Simulation summary

## am-InGaZnO₄, O atom (bonded to 1 In, 1 Ga and 1 Zn; to 1 In, 1 Ga and 2 Zn without the defect; 3.29 Å from the defect) at interstitial H (charge +1; as a hydroxyl; nearest metals Ga at 2.4 Å, Zn at 2.4 Å, Zn at 2.5 Å, Zn at 2.8 Å and Ga at 2.9 Å)
DFT (r2SCAN) results
remark: not checked against measurements; a learned potential made the glass; without the cell's charged background, about 0.2 eV higher per unit of positive charge; with the core hole its sign may differ
initial-state chemical shift of the O 1s binding energy from its mean in the defect-free film: 0.21 eV
defect-induced initial-state shift in the O 1s binding energy of the same atom: -0.01 eV